Within DFT (PBE), NaCa$_2$LaTi$_4$O$_{12}$ in P$\bar{4}$2m, no. 111 is found to have a m$_e$* of 0.69 m₀.

Within DFT (PBE), Sr$_2$PbTiO$_6$ in I4/m, no. 87 is found to have a m$_e$* of 0.39 m₀.

GaAlO$_3$ in Cm, no. 8 (under biaxial strain of +3% in the (100) plane) was studied in WC, where its m$_e$* equals 0.30 m₀.

Within DFT (LDA), BaCdOSe in Cmcm, no. 63 is found to have a m$_e$* of 0.15 m₀.

Al$_4$Te$_2$SeS in P3m1, no. 156 (same cell size and shape as Ga$_4$Te$_2$SeS) was studied in PBEsol+D3, where its m$_e$* equals 0.40 m₀.

SiO2 in C2/c was studied in PBE+D3(BJ), where its m$_e$* equals 0.55 m₀. When SiO2 (amorphous) is measured, the electron mass is 0.5 m_e (film, tunnelling effective mass, thermally grown thin oxide, Fowler-Nordheim tunnelling).

Within DFT (PBE), AlIn3O6 in R3 (-2% biaxial strain in the (10-10) plane) is found to have a m$_e$* of 0.20 m₀.

Sn$_5$Ge$_3$O$_8$ in P4mm, no. 99 (P4mm ordering, 50% unlike pairs) was studied in optB86b-vdW, where its m$_e$* equals 0.31 m₀.

ferroelectric LiTaO3 in R3c (+1% biaxial strain in the (0001) plane, other dimensions held) was studied in DFT (PBE), where its m$_e$* equals 1.00 m₀.

GeSiO4 in C2221 (+2% uniaxial strain along [001], other dimensions held) was studied in DFT (PBE), where its m$_e$* equals 0.53 m₀.

Y$_2$OTe$_2$ in P$\bar{6}$m2, no. 187 was studied in DFT (PBE), where its m$_e$* equals 0.48 m₀.

Within DFT (PBEsol), BeZnS$_2$ in R3m, no. 160 (+3% equibiaxial strain in (0001), other strain components zero) is found to have a m$_e$* of 0.42 m₀.

Ag2TaNbO6 in R3 (+3.6% biaxial strain in the (0001) plane) was studied in DFT (PBEsol), where its m$_e$* equals 0.82 m₀.

Pb$_3$HfTi$_2$O$_9$ in Cm, no. 8 was studied in DFT (LDA), where its m$_e$* equals 0.80 m₀.

Within DFT (LDA), MgMoO$_4$ in I4$_1$/amd, no. 141 is found to have a m$_e$* of 1.50 m₀.

Ba3ZrTi2O9 in Pmm2 (at 4 GPa) was studied in GLLB-SC, where its m$_e$* equals 1.24 m₀.